1. TiZnIn₂ (P4/mmm), copper incorporated on the zinc sublattice (CuZn), 1 in 8: r²SCAN substitution energy -0.08 eV
2. hexagonal Ga2S3 (P61), Ti substituting for Ga (site 1 of 2), 1 in 12: r2SCAN+rVV10 substitution energy -1.07 eV
3. Mg₂CdZn₃S₆ (Cm), bromine incorporated on the sulfur sublattice (BrS) (next to 2 Cd and 2 Zn), 1 in 12: GGA-PBEsol (remark: doubtful: it relaxed to a cell whose proportions differ from the given one's by over 8%) substitution energy 1.63 eV
4. Cd₅ZnS₄Se₂ (P1), bromine incorporated on the sulfur sublattice (BrS) (site 1 of 4), 1 in 8: r2SCAN+D3(BJ)-ATM+SOC (remark: doubtful: it includes the strain energy of another functional's geometry) substitution energy 1.19 eV
5. eulytine-type bismuth germanate, silver incorporated on the germanium sublattice (AgGe), 1 in 6: HSE (remark: doubtful: it includes the strain energy of another functional's geometry) substitution energy 9.13 eV
6. BaZn₃P₃ (Pm3̄n), magnesium incorporated on the zinc sublattice (MgZn), 1 in 12: PET-OMAD-S (machine-learned potential) substitution energy -0.24 eV
7. BaCo₂N₂ (I4/mcm), carbon incorporated on the nitrogen sublattice (CN), 1 in 12: WC (remark: doubtful: it includes the strain energy of another functional's geometry) substitution energy 1.72 eV
8. Sb₂Se₂Te (R3m), silicon incorporated on the selenium sublattice (SiSe) (6-fold site), 1 in 14: LDA (remark: doubtful: it includes the strain energy of another functional's geometry) substitution energy 2.02 eV
9. ZrTiSnS6 (P3m1), Ta substituting for Ti, 1 in 4: PET-OMat-S (machine-learned potential) (remark: doubtful: it includes the strain energy of another functional's geometry) substitution energy 0.64 eV
10. Ga₅Al₂As₅Sb₂ (P1), tin incorporated on the gallium sublattice (SnGa) (site 1 of 5), 1 in 10: PET-OMat-S (machine-learned potential) substitution energy 0.77 eV
11. RbAgO₂ (Pmmm), fluorine incorporated on the oxygen sublattice (FO), 1 in 16: LDA (remark: doubtful: it includes the strain energy of another functional's geometry) substitution energy -1.32 eV
12. Ca2AgZn2P3 (P63/mmc), Ge substituting for P (4-fold site), 1 in 18: r2SCAN+D3(BJ) substitution energy 1.22 eV
13. Ge3Si (Pmma), C substituting for Ge (site 1 of 3), 1 in 24: LDA (remark: doubtful: it includes the strain energy of another functional's geometry) substitution energy 2.31 eV
14. LaYAl₂ (Fm3̄m), nickel incorporated on the aluminum sublattice (NiAl), 1 in 16: HSE (remark: doubtful) substitution energy 0.97 eV
15. Ru2B3 (P63/mmc), Br substituting for B (6-fold site), 1 in 24: TM (remark: doubtful: it includes the strain energy of another functional's geometry) substitution energy 7.22 eV
16. MgZn₅S₃Te₃ (P3m1), arsenic incorporated on the sulfur sublattice (AsS) (site 1 of 3), 1 in 9: HSE substitution energy 2.18 eV
17. Al₆P₃AsSb₂ (P3m1), germanium incorporated on the aluminum sublattice (GeAl) (site 4 of 6), 1 in 18: PET-OMat-S (machine-learned potential) substitution energy 0.81 eV
18. PtAu2Zn (P4/mmm), In substituting for Au, 1 in 16: r²SCAN substitution energy -0.36 eV
19. Pd₂Si (palladium silicide) (Fm3̄m), gallium incorporated on the silicon sublattice (GaSi), 1 in 8: PET-OMAD-S (machine-learned potential) substitution energy 0.30 eV
20. ScRh₂Ni (P4/mmm), platinum incorporated on the nickel sublattice (PtNi), 1 in 8: optB88-vdW (remark: doubtful: it includes the strain energy of another functional's geometry) substitution energy -0.86 eV
21. YAlGe (I4/mmm), lanthanum incorporated on the yttrium sublattice (LaY), 1 in 10: HSE (remark: doubtful: it includes the strain energy of another functional's geometry) substitution energy 0.20 eV
22. Cs₂LiIrBr₆ (P3̄m1), chlorine incorporated on the bromine sublattice (ClBr), 1 in 18: HSE substitution energy -0.30 eV
23. TiPtSi (Pnma), zirconium incorporated on the titanium sublattice (ZrTi), 1 in 8: LDA (remark: doubtful: it includes the strain energy of another functional's geometry) substitution energy -0.34 eV
24. Sc2S3 (Fddd), Se substituting for S (site 2 of 2), 1 in 24: r²SCAN substitution energy 0.47 eV
25. CdHg2ZnS4 (R3m), Al substituting for Zn, 1 in 4: vdW-DF3-opt1 (remark: doubtful: it includes the strain energy of another functional's geometry) substitution energy -0.25 eV
26. Ag7Al3 (P-1), Pb substituting for Al (next to 12 Ag), 1 in 9: GGA-PBEsol substitution energy 0.96 eV
27. Sn2S3Te, N substituting for S (site 2 of 3) in a sheet, 1 in 18: PET-OMat-S (machine-learned potential) substitution energy 1.87 eV
28. Ba₃LaTi₄O₁₂ (P4/mmm), hafnium incorporated on the barium sublattice (HfBa) (site 2 of 3), 1 in 6: r²SCAN substitution energy 2.69 eV
29. Ba2MgAl2As4 (P-1), Na substituting for Mg, 1 in 4: GGA-PBEsol substitution energy 0.65 eV
30. Ag₈As (I4/mmm), gold incorporated on the silver sublattice (AuAg) (next to 10 Ag and 2 As), 1 in 24: r2SCAN+SOC substitution energy -0.10 eV
31. MgScGa (P31m), Cd substituting for Ga (next to 6 Mg and 3 Sc), 1 in 9: MS0 (remark: doubtful: it includes the strain energy of another functional's geometry) substitution energy 0.42 eV
32. ordered GaP₀.₈Sb₀.₂ (Cm), lead incorporated on the gallium sublattice (PbGa) (site 3 of 5), 1 in 15: GGA-PBEsol substitution energy 2.10 eV